Computed values

Q: What does optB86b-vdW give for 5L GaS (AbbA BccB AbbA BccB AbbA stacking) (site letters run upward through the stack, cations lowercase and anions uppercase) (remark: not checked against measurements; this method probably binds layers somewhat too strongly)?
A: The interlayer binding energy per interface is 19.28 meV/Å^2.

Task: estimate the TASK result for the Ga_Si substitutional defect near the SiO2/Al0.25Ga0.75N interface, polar-face model (a-SiO2/Al0.25Ga0.75N(000-1) N-face, interface 2, 5.8 Å into the a-SiO2, site bonded to 4 O) (remark: one site in one model; includes a wider rearrangement of the stack; involves a charge at which the stack's own anions bond to each other; the same calculation in HSE06 missed its lab check).
Answer: thermodynamic charge transition level ε(+1/-1) referenced to the Al0.25Ga0.75N valence band maximum 0.06 eV

Q: What does optB86b-vdW on r2SCAN geometries give for Ag diffusing by the vacancy mechanism in Mo2C [#60] (substituting for Mo, with an Mo vacancy partner, cell setting a < c < b) (remark: the same calculation in r2SCAN missed its lab check)?
A: The diffusion activation energy at constant vacancy concentration is 2.48 eV.

Q: What does HSE06 give for the Ta–vacancy complex (TaSn–VSn) in rutile SnO2 (charge -2, spin 1/2, about C1 symmetry, nucleus: O with 2 Sn at 2.07 to 2.10 Å, with the most spin)?
A: The ¹⁷O A_iso is -50.0 MHz, the ¹⁷O dipolar hyperfine coupling T (A∥ = a_iso + 2T) is -134 MHz, the ¹⁷O quadrupolar coupling constant CQ is -14.3 MHz, the quadrupolar asymmetry parameter ηQ is 0.69, the integrated spin magnetization in the atom's Voronoi volume is 0.915 electrons and the s-orbital spin population in the atom's PAW sphere is 0.013 electrons.

Task: estimate the DD-r2SCAN result for a N interstitial defect (N_i) in c-In2O3 (total magnetic moment 2 μB for q = +1 and 1 μB for q = 0) (remark: the host also self-traps holes; from an extrapolated curve; such barriers missed their lab check, and real ones can be far lower).
Answer: Marcus activation energy for hole capture by the defect in charge state 0 0.42 eV

Q: What does CCSD(T)//ωB97X-D3(BJ) give for the gas-phase dissociative ionization e⁻ + SnH(NMe2)2 → Sn(NMe2)2⁺ + H + 2 e⁻ (remark: not checked against measurements)?
A: The thermodynamic threshold energy at 0 K is 8.28 eV.

Task: estimate the B2GP-PLYP-D3(BJ)//ωB97X-D3(BJ) result for the gas-phase ion-pair formation e⁻ + SeMe(NiPr2) → SeMe⁻ + NiPr2⁺ (rearranged) + e⁻ (remark: not checked against measurements).
Answer: thermodynamic threshold energy at 0 K 4.90 eV

Q: What does RPBE on r2SCAN geometries give for the recoil ejection of AlF from the surface of reconstructed amorphous Al2O3 with OH, then OH replaced by F at 3.6 per nm² (outward-normal kick to the whole AlF group incl. shared ligands, 4 Al-O and 1 F-Al bonds to the surface, Al 2.39 Å below the highest atom, 1.11 nm² cell, 0 K) (remark: not checked against measurements; a learned potential made the glass)?
A: The energy cost of removing a neutral AlF group with both fragment and surface held rigid is 11.30 eV.

Q: What does HSE06 give for the Hf–N complex (Hf_Al–N_i) in wurtzite AlN [#186] (charge +1, spin 1/2, about C1 symmetry, nucleus: Al with 4 N at 1.85 to 1.87 Å, 2.75 Å from the atom with the most spin) (remark: the isotropic part lacks core polarization)?
A: The principal ²⁷Al hyperfine coupling of smallest magnitude is 49.7 MHz, the ²⁷Al principal hyperfine constant Aii (middle in magnitude) is 49.9 MHz and the largest-magnitude principal component of A(²⁷Al) is 71.6 MHz.

Q: What does RPBE//rev-vdW-DF2 give for adsorbed CH2CH2OH on the rhodium (111) surface already bearing 1.9 methylcyclopentadienyl groups per square nanometer (slab cell with a surface area of 1.57 nm²) (remark: the same calculation in rev-vdW-DF2 missed its lab check on clean surfaces)?
A: The energy of formation from CH4(g), H2O(g) and H2(g) is 2.93 eV.

Q: What does LAK on r2SCAN geometries give for Ge (Fd-3m) with Cd on 1.56% of the Ge sites (6.8×10²⁰ cm⁻³) (periodic array of neutral dopants, at the undoped r2SCAN lattice, no spin-orbit coupling, conduction band edge taken at L) (remark: not checked against measurements)?
A: The CBM-referenced Gamma-valley energy of the dopant-free host is 0.032 eV, the Gamma-valley energy shift with respect to the CB edge due to doping is -0.007 eV, the energy of the Δ valley (0.81 of the way from Γ to X) above the conduction band minimum in the undoped host is 0.301 eV and the Δ-valley shift with respect to the CB edge due to doping (valley at 0.81 of Γ→X) is 0.003 eV.

Q: What does r2SCAN+rVV10 give for a freestanding HfO2 membrane with (101) faces and 5 cation layers, derived from the tetragonal P42/nmc polymorph (hkl in the 3.6 × 3.6 × 5.2 Å cell setting, 3 NH3/45 Å² adsorbed on each face) (remark: not checked against measurements; the bare film is only metastable; it may have no barrier to the lower form; sensitive to the arrangement of H; only metastable)?
A: The change in ionization potential relative to the bare film (from the bulk VBM, averaged over both surfaces) is -2.46 eV.

Q: What does r2SCAN+rVV10 give for HCl-covered GaAs(110) (2.2 HCl/nm², initially bare) (1.35 nm² slab cell)?
A: The mean QTAIM (Bader) atomic charge of added H bonded to 1 As is -0.16 e and the average H–As bond length of added H bonded to 1 As is 1.505 Å.

Task: estimate the DD-PBE0 result for substitutional Cl at the O site in a-InGaZnO with In:Ga:Zn = 5:1:6 (O site, first coordination shell in the undefected structure: 2 Zn (1.90, 1.93 Å) + 1 In (2.09 Å)) (remark: a learned potential made the glass; not checked against measurements; one site in one model; a lower form exists; includes a lasting rearrangement of the glass).
Answer: Fermi level, counted upwards from the conduction band minimum, at which the ion takes two electrons and parts into a neutral O vacancy and a distant ion (charge +1) 0.62 eV

Task: estimate the G0W0@ωB97X-D3(BJ)//ωB97X-D3(BJ) result for gaseous Rh(CO)(NO) (name: carbonyl(nitrosyl)rhodium) (remark: not checked against measurements).
Answer: electron binding energy of occupied level 7, numbered downward from the highest with degenerate levels taken together 17.5 eV, electron binding energy of occupied level 8, numbered downward from the highest with degenerate levels taken together 18.9 eV, electron binding energy of occupied level 9, numbered downward from the highest with degenerate levels taken together 22.3 eV, electron binding energy of occupied level 10, numbered downward from the highest with degenerate levels taken together 34.7 eV and electron binding energy of occupied level 11, numbered downward from the highest with degenerate levels taken together 36.5 eV

Task: estimate the LDA result for a parallel bilayer of H-WTe2 on PtS2 in AbC CaC stacking (stacking listed bottom to top, anions in uppercase, layers strained to a common in-plane lattice constant) (remark: not checked against measurements).
Answer: energy relative to AbC AbA stacking 77.39 meV per unit cell, interlayer gap Δz between the interfacial atomic planes 3.836 Å and electrostatic potential jump from the vacuum below to the vacuum above 162.7 mV